As measured, CuBr (F-43m) has a band gap of 3.08 eV. HSE gives CuBr [P6₂22, hexagonal] a theoretical VBM–CBM gap of 1.70 eV.